With HSE06, we obtain for Au2B2S2TeSe (C2) a mean Au-site bond distance (CN = 4) of 2.674 angstrom. Calculations on Au2CdS2Se2Si (C2) with HSE06 yield a mean Au-site bond distance (CN = 4) of 2.650 angstrom. With r2SCAN+D3(BJ), we obtain for C14H20AuF12N2O2 (P2/c) a mean Au-site bond distance (CN = 4) of 2.177 angstrom. Calculations on Au2CdGeSe3Te (Cm) with r²SCAN yield a mean Au-site bond distance (CN = 4) of 2.692 angstrom. With r²SCAN, we obtain for AuCuIn2Se2Te2 (C2) a mean Au-site bond distance (CN = 4) of 2.680 angstrom.